DFT results

With DFT-r2SCAN, we obtain for a Zn atom (bonded to 4 O; 2.36 Å from the defect) at interstitial H (charge -1; as a hydroxyl; nearest metals Zn at 2.4 Å, Zn at 2.4 Å, Ga at 3.1 Å, In at 3.4 Å and Ga at 3.4 Å) in amorphous In-Ga-Zn oxide (In:Ga:Zn = 1:1:4) (remark: not checked against measurements; a learned potential made the glass; metals trap two of the electrons, and in HSE06 such forms are almost never as stable as charge +1; without the cell's charged background, about 0.2 eV higher per unit of positive charge; with the core hole its sign may differ) an initial-state Zn 1s binding-energy shift (relative to its element's mean in the defect-free film) of -0.30 eV and an initial-state Zn 1s binding-energy shift (relative to the same atom without the defect) of -0.11 eV.

Calculations on interstitial manganese (Mnᵢ) in cubic diamond (carbon) (defects of charge +1, ignoring scattering from mobile carriers) with r²SCAN + T-matrix and Boltzmann transport (remark: this method missed its lab check on dopants that give free carriers; rough, as it's largely extrapolated to long waves; rough, as a distortion around the defect is nearly unstable) yield a lattice thermal conductivity at 300 K (1e21 defects/cm³) of 88.7 W/(m K).

Calculations on the 13 O atoms (those within 4 Å of the defect) at an O vacancy holding one H (charge +1; as H on metal; the missing O was bonded to 2 In and 2 Ga; nearest metals Ga at 1.8 Å, In at 2.1 Å, Ga at 2.3 Å, In at 2.5 Å and In at 3.6 Å) in amorphous InGaZnO4 (cooled at 270 K/ps) with DFT-r2SCAN (remark: not checked against measurements; a learned potential made the glass; without the cell's charged background, about 0.2 eV higher per unit of positive charge) yield a mean initial-state O 1s binding-energy shift (relative to the same atoms without the defect) of 0.26 eV.

With HSE06 on r²SCAN geometries, we obtain for an O atom (bonded to 3 In and 1 Ga; 2.92 Å from the defect) at an O vacancy holding one H (charge -1; as H on metal; the missing O was bonded to 2 In and 1 Ga; nearest metals Ga at 1.5 Å, In at 1.7 Å, In at 2.3 Å, Ga at 3.8 Å and In at 3.9 Å) in non-crystalline In–Ga–Zn oxide with [In]:[Ga]:[Zn] = 2:1:1 (remark: such values missed their lab check; a learned potential made the glass; metals trap two of the electrons, and in HSE06 such forms are almost never as stable as charge +1) a quadrupole coupling C_Q of ¹⁷O of 1.55 MHz.

With DFT-r2SCAN, we obtain for a free-standing 3.05 nm thick (110) film of Nb [Im-3m] (13 atomic layers) (remark: not checked against measurements) an excess energy over the bulk crystal (0 K) of 0.164 eV/atom and an excess energy per nominal surface area (0 K) of 2.20 J/m².

Calculations on substitutional Mo at the Si site 3.0 Å below the Co/Si-terminated CoSi(100) surface with RPBE on rescaled rev-vdW-DF2 geometries (remark: the same calculation in rev-vdW-DF2 missed its lab check on pure metals; the clean slab may be magnetic) yield a substitution energy (Mo taken from solid Mo, Si returned to solid Si) of 1.96 eV.

With r²SCAN-D4//ωB97X-D3(BJ), we obtain for the gas-phase dissociative ionization e⁻ + Si(OMe)3(OCH2CF3) → Si(OMe)3 + OCH2CF3⁺ (rearranged) + 2 e⁻ (remark: not checked against measurements) a thermochemical threshold energy at 0 K of 13.02 eV.

Calculations on SiH(NMe2)3 adsorbed on Si(100)-(2×1), with one OH and one H on each dimer, and every OH on the same side of the row (adsorbed without dissociation, 0.85/nm²) with HSE06-D3//r²SCAN+rVV10 (remark: not checked against measurements) yield an adsorption energy (negative if bound) of -0.84 eV.

Calculations on chlorine atoms randomly occupying iridium lattice sites in cubic IrAl [Pm3̄m] (2.8 defects per 100 lattice sites, i.e. 6% of the Ir sublattice) with DFT-PBEsol (remark: many defects may have changed form on relaxing) yield a density of 12.9 g/cm³ and a volume change from the perfect crystal with as many sites (uncertain by 0.5 points or more) of 1.5 %.

Calculations on single Ga atom on freestanding pristine monolayer PtS₂ in the 1T phase with RPBE on r²SCAN+rVV10 geometries (remark: the same calculation in r2SCAN+rVV10 missed its lab check) yield a binding energy (at its deepest site, against the free atom, positive if bound) of 2.09 eV and an energy relative to the free atom (at the transition state for passing through) of 1.54 eV.

Calculations on the gas-phase dissociative electron attachment e⁻ + MoMeF2 → MoMeF⁻ + F with CCSD(T)//ωB97X-D3(BJ) (remark: not checked against measurements; a ground state's spin is unsure) yield a thermochemical threshold energy at 0 K of 4.37 eV.

Calculations on an O atom (bonded to 2 Ga and 1 Zn at 1.81 to 2.04 Å) in non-crystalline In–Ga–Zn oxide with [In]:[Ga]:[Zn] = 1:3:2 (defect-free quenched configuration #5) with r²SCAN with semicore states (remark: such values missed their lab check; a learned potential made the glass) yield a quadrupole coupling C_Q of ¹⁷O of -4.89 MHz.

Calculations on the gas-phase ion-pair formation e⁻ + Mo(iPr)Cl5 → Mo(iPr)Cl4⁺ (rearranged) + Cl⁻ + e⁻ with PBE0-D3(BJ)//ωB97X-D3(BJ) (remark: not checked against measurements) yield a thermochemical threshold energy at 0 K of 5.45 eV.

With PBEsol ΔSCF on r²SCAN+rVV10 geometries, we obtain for a surface F atom (bonded to 2 Zn, and to Mo of the adsorbate; 0.1 Å below the adsorbate-free surface's top heavy atom) beside reacted MoO2Cl2 (split into ClMoO2 (on F, O and Zn) and Cl (on Zn)) on fluorinated wurtzite ZnO(10-10), with 11.9 F per nm² (coverage 0.75 per nm²) (remark: its lab check passed, but had no case like this; the surface is metastable, as it has a lower form; other products may be lower) a core-level F 1s binding energy (from the vacuum level of the adsorbate-free surface, calibrated to one measured line) of 691.37 eV.

Calculations on CH₃N(CH₃)CH₂CHN(CH₃)CH₃* → CH₃N(CH₃)CH₂CN(CH₃)CH₃* + H* on Ni(111) with harmonic transition-state theory on RPBE//rev-vdW-DF2 yield a log10 of the forward rate constant in s⁻¹ (200 °C) of 8.5, a log10 of the forward rate constant in s⁻¹ (300 °C) of 9.3, a log10 of the forward rate constant in s⁻¹ (400 °C) of 9.9 and a log10 of the backward rate constant in s⁻¹ (300 °C, per site at unit coverages) of 6.4.

Calculations on gaseous Co(O2CH)2 (name: bis(formato)cobalt) with ωB97M-V//ωB97X-D3(BJ) yield a Co 3d share of the extra electron's orbital in the rearranged anion of 62 %, a Co 4s share of the extra electron's orbital in the rearranged anion of 31 %, a O 2p share of the extra electron's orbital in the rearranged anion of 5 % and a root-mean-square radius of the extra electron's orbital in the rearranged anion of 1.3 Å.

Calculations on Ge-Si bond breaking by H2O in the water-solvated GeH(GeH₃)₂-SiH₃ cluster model of SiGe (direct mechanism in pure water, no adduct, 3 extra explicit H2O) with ωB97M-V/SMD//B3LYP-D4 (remark: this method missed its lab check) yield a Gibbs energy of the reactant complex relative to the separated reactants (25 °C) of 20.0 kJ/mol, a Gibbs energy of the first transition state relative to the separated reactants (Ge-O forms and Ge-Si breaks, 25 °C) of 201.9 kJ/mol, a Gibbs energy of the intermediate relative to the separated reactants (with the bond broken and a new group on the center, 25 °C) of 185.3 kJ/mol and a Gibbs energy of the product complex relative to the separated reactants (25 °C) of 28.9 kJ/mol.

Calculations on the model's 3 Al atoms bonded to eight Ti and one O in the electrode in a stack of monoclinic HfO₂(001) film with Ti₃AlC(001) top and bottom electrodes with PBEsol on r²SCAN geometries (remark: atoms' shifts narrowly missed their lab check; one small model of the interface; the stack's own moments are left out; the frozen core made Al's shifts 12% off in test molecules) yield a mean initial-state Al 2p binding-energy shift (relative to the mean line inside the electrode) of 0.64 eV, a lowest initial-state Al 2p binding-energy shift (relative to the mean line inside the electrode) of 0.40 eV and a highest initial-state Al 2p binding-energy shift (relative to the mean line inside the electrode) of 0.77 eV.

With r²SCAN-D4//ωB97X-D3(BJ), we obtain for the gas-phase dissociative electron attachment e⁻ + Ir(cod) → Ir⁻ + cod (cod: 1,5-cyclooctadiene) (remark: not checked against measurements) a thermochemical threshold energy at 0 K of 1.95 eV.

With PBE0-D3(BJ) on r²SCAN+rVV10 geometries, we obtain for one Kr atom in amorphous phase of AlN (one amorphous cell, at the diffusion path's bottleneck, nearest atom 0.98 Å from its center in the gas-free matrix, minimum penetrant–matrix distance Kr–Al 2.46 Å) (remark: not checked against measurements; a learned potential made the glass; bonds of the glass change; a lower path may be missing) a barrier to permeation (highest point of the easiest path through the glass, relative to the free gas) of 8.70 eV and a barrier to diffusion (highest point of the easiest path through the glass, relative to the lowest site) of 5.49 eV.

Calculations on Mn segregated to the coincidence interface between Mo(110) and Si-terminated 3C-SiC(111) (solute coverage 1 atom per 0.84 nm², 6:5 coincidence cell, 19.5° rotation, SiC strained 2.3% and 0.2%) with DFT-r2SCAN (remark: this method missed its lab check; an idealized interface, with no sites tried inside the SiC) yield a Rice-Wang change in the work of separation per solute atom (negative if embrittling) (solute on the Mo fracture surface) of -0.40 eV and a change in the work of separation per area (solute on the Mo fracture surface) of -0.08 J/m².

With r²SCAN+rVV10, we obtain for monoclinic (P21/c) HfO2 with Gd on 12.5% of the cation sites, Ge on 6.25% of the cation sites and compensating vacancies on 3.12% of the O sites (stress-free, one quasi-random Hf26Gd4Ge2O62 cell) (remark: not checked against measurements; a more distorted form of the stress-free monoclinic phase is lower) a shortest edge of the pseudocubic cell of 5.125 Å, a middle edge of the pseudocubic cell of 5.167 Å and a longest edge of the pseudocubic cell of 5.346 Å.

With rev-vdW-DF2, we obtain for the reaction Al(CH3CH(CH2)CH3)(iPr-amd)* → Al(CH3CH(CH2)CH3)* + iPr-amd* on Al/Ni-terminated NiAl(110) (iPr-amd: N,N'-diisopropylacetamidinate) (remark: the saddle has no imaginary mode on a rigid slab; DFT didn't follow the whole path) a Al-N distance in the transition state (breaking bond) of 3.67 Å, a net Bader charge on the adsorbate in the transition state of -0.14 e and a zero-point correction to the forward barrier of -0.03 eV.

With DFT-r2SCAN, we obtain for tetragonal (P42/nmc) HfO₂ doped with 6.25 at.% Si (cation basis) (epitaxial constraint: polar phase (001), biaxial strain -1%, orientation of lowest energy for this phase, 1 SQS, Hf₃₀Si₂O₆₄) (remark: not checked against measurements; the tetragonal cell is distorted, and is tetragonal only on average) a mean optical permittivity of 4.60.